Simulation summary

monoclinic AgSb$_{4}$ in P2$_{1}$/c / r2SCAN+rVV10 / real part ε$_{1}$ of the complex permittivity for 633 nm light: 11 / ε$_{2}$ at 633 nm: 21
orthorhombic Ca$_{2}$Pd$_{2}$Hg in Immm / r2SCAN / real part ε$_{1}$ of the complex permittivity for 633 nm light: -5.2 / ε$_{2}$ at 633 nm: 11
tetragonal FeInO in P4/mmm / r2SCAN+rVV10 / real part ε$_{1}$ of the complex permittivity for 633 nm light: -9.7 / ε$_{2}$ at 633 nm: 13
cubic CoRuGaAl in F-43m / r2SCAN / real part ε$_{1}$ of the complex permittivity for 633 nm light: -1.5 / ε$_{2}$ at 633 nm: 20
rhombohedral Ag$_{6}$Zn$_{7}$ in R-3m / r2SCAN / real part ε$_{1}$ of the complex permittivity for 633 nm light: -16 / ε$_{2}$ at 633 nm: 27
hexagonal TiMnGe in P-62m / r2SCAN / real part ε$_{1}$ of the complex permittivity for 633 nm light: -0.15 / ε$_{2}$ at 633 nm: 27
tetragonal CaCuBi$_{2}$ in P4/nmm / r2SCAN+rVV10 / real part ε$_{1}$ of the complex permittivity for 633 nm light: -3.7 / ε$_{2}$ at 633 nm: 3.9
tetragonal ZrMn$_{2}$Ni$_{9}$ in P4/mmm / r2SCAN / real part ε$_{1}$ of the complex permittivity for 633 nm light: 6.9 / ε$_{2}$ at 633 nm: 33